Calculated properties

NH2 adsorbed on Si/Ti-terminated Ti5Si3(0001), surface cell area 1.44 nm² by r2SCAN+rVV10//rev-vdW-DF2 (remark: not checked against measurements; run without spin, with rev-vdW-DF2's change with spin added; the program warned about an electronic state) => mean formation energy per adsorbate (0.7 per nm², against NH3(g) and H2(g)) -1.66 eV, mean formation energy per adsorbate (2.8 per nm², against NH3(g) and H2(g)) -1.41 eV, mean formation energy per adsorbate (4.2 per nm², against NH3(g) and H2(g)) -1.14 eV, mean formation energy per adsorbate (6.9 per nm², against NH3(g) and H2(g)) -0.84 eV, mean formation energy per adsorbate (8.3 per nm², against NH3(g) and H2(g)) -0.72 eV, mean formation energy per adsorbate (9.7 per nm², against NH3(g) and H2(g)) -0.60 eV
surface reaction SiH4* → SiH3* + H* over NiSi(111) (Ni/Si termination) at an iPr-amd coverage of 1.3 per nm², 1.54 nm² cell, iPr-amd: N,N'-diisopropylacetamidinate by harmonic transition-state theory on r2SCAN+rVV10//rev-vdW-DF2 (remark: the same calculation in rev-vdW-DF2 missed its lab check on clean surfaces' barriers; any barrier to entering the layer is left out; no saddle was found on the path) => log10 of the reaction probability per collision from the gas (300 °C, if the layer doesn't block it) 0.0
F-43m GaSb host with scandium incorporated at 3.12% of the gallium lattice positions (5.5×10²⁰ cm⁻³), periodic dopant array, charge state q = 0, cell fixed to the undoped r2SCAN+rVV10 lattice, no SOC by LAK on r2SCAN geometries (remark: not checked against measurements) => energy of the conduction valley at L relative to the band edge (undoped host) 0.126 eV, change on doping in the energy of the conduction valley at L relative to the band edge -0.021 eV, energy of the conduction valley at 0.81 of the way from Γ to X relative to the band edge (undoped host) 0.455 eV, change on doping in the energy of the conduction valley at 0.81 of the way from Γ to X relative to the band edge -0.101 eV
Al1 As1 (space group No. 216), S_As substitutional defect at a 90° Shockley partial with Al core, Burgers vector 1/6⟨112⟩, line along ⟨110⟩, glide plane (111), core structure: glide set, with the double-period reconstruction, one defect per 16.1 Å of line by r2SCAN => distance from S to its nearest atom (in the bulk, charge +1) 2.47 Å, Löwdin charge of S (in the bulk, charge +1) -0.24 e
O adatom on the Ni-terminated (100) facet of δ-Ni2Si, with lattice parameters b < a < c and 13.4 Si atoms per nm² preadsorbed, surface cell area 1.05 nm² by r2SCAN+rVV10//rev-vdW-DF2 (remark: the same calculation in rev-vdW-DF2 missed its lab check on clean surfaces) => formation energy (against H2O(g) and H2(g)) -1.69 eV, change in adsorption energy from the clean surface (positive if weaker) -1.34 eV
rhombohedral LiNbO3 (space group No. 161), point defect Bi_Li by r2SCAN => distance from the Bi atom to its nearest neighbour, O (charge +4) 2.07 Å, displacement of the Bi atom from the lattice site (charge +4) 0.05 Å, distance from the Bi atom to its nearest neighbour, O (charge +2) 2.25 Å, displacement of the Bi atom from the lattice site (charge +2) 0.33 Å
β-Si3N4(0001) functionalized with 6.0 NH2 and 6.0 NH per square nanometer, reaction N-H* + BF3 → N-BF2* + HF (first ligand exchange), 1.50 nm² supercell by HSE06-D3(BJ)//r2SCAN+rVV10 (remark: not checked against measurements) => adsorption energy before reaction (negative if bound) -1.45 eV, reaction energy (from the separated reactants to the separated products) -0.03 eV, reaction energy (from the separated reactants to the adsorbed products, before desorption) -0.26 eV, desorption energy of the gaseous product 0.23 eV
vapor-phase Si2H6 addition to VOCl3 producing V(SiH3O)(SiH3)Cl3 by transition-state theory with Eckart tunneling on r2SCAN-D4//ωB97X-D3(BJ) (remark: not checked against measurements; may be far slower at low pressure) => log10 of the rate constant in cm³ molecule⁻¹ s⁻¹ (100 °C, high-pressure limit) -32.1, log10 of the rate constant in cm³ molecule⁻¹ s⁻¹ (200 °C, high-pressure limit) -28.5, log10 of the rate constant in cm³ molecule⁻¹ s⁻¹ (300 °C, high-pressure limit) -26.1, log10 of the rate constant in cm³ molecule⁻¹ s⁻¹ (400 °C, high-pressure limit) -24.4
diamond cubic Si (space group No. 227), point defect Cu_i, charge 0, spin 1/2, about Td symmetry, nucleus: Si with 4 Si at 2.35 to 2.36 Å, 9.73 Å from the atom with the most spin, mean of 12 alike by HSE06 (remark: probably depends on the cell's size; the isotropic part lacks core polarization) => principal ²⁹Si hyperfine value (smallest in size) -3.11 MHz, principal ²⁹Si hyperfine value (middle in size) -3.30 MHz, principal ²⁹Si hyperfine value (largest in size) -4.05 MHz
amorphous In-Ga-Zn oxide (In:Ga:Zn = 2:1:3), Zn atom (bonded to 4 O; 3.33 Å from the defect) at an O vacancy (charge 0; the missing O was bonded to 1 In and 2 Zn; nearest metals Zn at 1.2 Å, In at 1.8 Å, Zn at 2.5 Å, Zn at 3.3 Å and Zn at 3.3 Å) by r2SCAN (remark: such values missed their lab check; a learned potential made the glass) => quadrupole coupling C_Q of ⁶⁷Zn -27.8 MHz, field-gradient asymmetry η 0.42
otherwise clean Si(001)-2×1, reaction F* + H* → HF(g) (recombinative desorption) at neighbouring atoms of two dimers in one row (Si-F and Ge-H), 2.36 nm² cell by HSE06-D3(BJ)//r2SCAN+rVV10 (remark: r2SCAN+rVV10 missed its lab check on barriers; the reference surface relaxed to a lower form) => activation barrier 2.50 eV, reverse barrier (from the adsorbed products) 0.24 eV, overall barrier (largest rise from any state to a later one, desorption included) 2.50 eV
adsorbate-free W (110) facet, surface W atom (bonded to H and 10 W, and to C of the adsorbate; level with the adsorbate-free surface's top heavy atom; one of 2 alike) beside the adsorbed product of the step NMe2* → NMe* + CH3* (earlier: NMe2 is adsorbed alone), at a coverage of 0.88/nm² by r2SCAN ΔSCF on r2SCAN+rVV10 geometries (remark: its lab check passed, but had no case like this; the product may have lower forms) => core-level W 4f7/2 binding energy (from the Fermi level, calibrated to one measured line) 31.24 eV, core-level W 4f7/2 binding-energy shift (relative to the substrate's own line) -0.15 eV, initial-state part of the W 4f7/2 shift (relative to the substrate's own line) 0.03 eV, final-state (screening) part of the W 4f7/2 shift (relative to the substrate's own line) -0.18 eV
gaseous RhCp(CO)(PF3), name: carbonyl(cyclopentadienyl)(trifluorophosphine)rhodium by G0W0@ωB97X-D3(BJ)//ωB97X-D3(BJ) (remark: not checked against measurements) => binding energy of occupied level 1 (counted from the highest, with levels of like energy grouped) 7.7 eV, binding energy of occupied level 2 (counted from the highest, with levels of like energy grouped) 8.5 eV, binding energy of occupied level 3 (counted from the highest, with levels of like energy grouped) 9.5 eV, binding energy of occupied level 4 (counted from the highest, with levels of like energy grouped) 9.8 eV, binding energy of occupied level 5 (counted from the highest, with levels of like energy grouped) 10.5 eV, binding energy of occupied level 6 (counted from the highest, with levels of like energy grouped) 10.7 eV
a-GaZnO (Ga:Zn = 1:2), Zn atom (bonded to 4 O; 2.44 Å from the defect) at an O vacancy holding two H (charge +2; as one H on metal and a hydroxyl; the missing O was bonded to 1 Ga and 3 Zn; nearest metals Ga at 1.7 Å, Zn at 2.1 Å, Zn at 2.3 Å, Zn at 2.9 Å and Ga at 3.4 Å) by r2SCAN (remark: not checked against measurements; a learned potential made the glass; without the cell's charged background, about 0.2 eV higher per unit of positive charge; with the core hole its sign may differ) => initial-state Zn 1s binding-energy shift (relative to its element's mean in the defect-free film) 0.56 eV, initial-state Zn 1s binding-energy shift (relative to the same atom without the defect) 0.66 eV
monoclinic HfO2, (Sn_Hf–Li_i) defect complex, charge -1, atom: O with 1 Li at 1.93 Å and 3 Hf at 2.14 to 2.25 Å, 1.9 Å from the defect by r2SCAN ΔSCF (remark: such values missed their lab check) => core-level O 1s binding-energy shift (relative to the same site in the perfect crystal) -0.74 eV, core-level O 1s binding-energy shift (relative to the mean over O's sites in the perfect crystal) -0.50 eV, initial-state part of the O 1s shift (relative to the same site in the perfect crystal) -0.61 eV, final-state (screening) part of the O 1s shift (relative to the same site in the perfect crystal) -0.13 eV
a-In–Ga–Zn–O with cation ratio In:Ga:Zn = 1:1:4, Zn atom (bonded to 5 O; 2.59 Å from the defect) at interstitial H (charge -1; as a hydroxyl; nearest metals Zn at 2.3 Å, Zn at 2.5 Å, Zn at 2.5 Å, Zn at 2.6 Å and Zn at 2.9 Å) by r2SCAN (remark: not checked against measurements; a learned potential made the glass; metals trap two of the electrons, and in HSE06 such forms are almost never as stable as charge +1; includes a lasting rearrangement of the glass; without the cell's charged background, about 0.2 eV higher per unit of positive charge; with the core hole its sign may differ) => initial-state Zn 1s binding-energy shift (relative to its element's mean in the defect-free film) 0.02 eV, initial-state Zn 1s binding-energy shift (relative to the same atom without the defect) 0.22 eV